Computed values

DFT-HSE06 predicts that a defect pair of an In substitutional and C at an interstitial site in diamond cubic Si (space group Fd-3m) (charge 0, spin 1/2, about Cs symmetry, nucleus: Si with 1 C at 1.83 Å, 3 Si at 2.33 to 2.48 Å and 1 In at 2.74 Å, 1.83 Å from the atom with the most spin) (remark: sensitive to the k-mesh) has a local spin population from Voronoi analysis of 0.011 electrons, a l = 0 projected spin population in the atom's PAW sphere of -0.004 electrons, a p-orbital spin population in the atom's PAW sphere of -0.012 electrons and an integrated d spin density inside the atomic PAW sphere of 0.014 electrons.
DFT-HSE06 gives a defect pair of a native O interstitial and a native O interstitial in α-quartz O2Si (space group P3221) (charge -1, spin 1/2, about C1 symmetry, nucleus: Si with 4 O at 1.59 to 1.63 Å, 3.21 Å from the atom with the most spin) a local spin population from Voronoi analysis of 0.000 electrons.
DFT-HSE06 gives a defect pair of a substitutional Al impurity at the Si site and H at an interstitial site in 4H-CSi (4H polytype, charge -1, spin 1/2, on the quasi-cubic site of Si, about Cs symmetry, nucleus: Si with 4 C at 1.87 to 1.91 Å and 1 H at 1.94 Å, 1.94 Å from the atom with the most spin, mean of 2 alike) (remark: this charge is never the stable one) a local spin population from Voronoi analysis of 0.015 electrons, a l = 0 projected spin population in the atom's PAW sphere of 0.003 electrons, a p-orbital spin population in the atom's PAW sphere of -0.004 electrons and an integrated d spin density inside the atomic PAW sphere of 0.013 electrons.
DD-PBE0 on HSE06 geometries gives a defect pair of a substitutional F impurity at the O site and a substitutional N impurity at the O site in monoclinic HfO2 (space group P21/c) (charge +1, spin 1/2, on the O site with 3 Hf at a mean 2.08 Å and the O site with 3 Hf at a mean 2.08 Å, about C1 symmetry, nucleus: Hf with 6 O at 2.04 to 2.23 Å and 1 N at 2.12 Å, 2.12 Å from the atom with the most spin) (remark: this charge is never the stable one) a local spin population from Voronoi analysis of -0.003 electrons.
PBEsol on HSE06 geometries predicts that a substitutional P impurity at the Si site in sinoite (N2OSi2) (charge 0, spin 1/2, about C1 symmetry, nucleus: Si with 1 O at 1.63 Å and 3 N at 1.71 to 1.72 Å, 2.98 Å from the atom with the most spin) (remark: this charge is never the stable one) has a local spin population from Voronoi analysis of 0.014 electrons.
DD-PBE0 on HSE06 geometries gives a substitutional Ge impurity at the N site in β-N4Si3 (space group P63/m) (charge -2, spin 1/2, on the N site with 3 Si at a mean 1.74 Å, about Cs symmetry, nucleus: Si with 4 N at 1.72 to 1.74 Å, 4.54 Å from the atom with the most spin) (remark: this charge is never the stable one) a local spin population from Voronoi analysis of 0.019 electrons.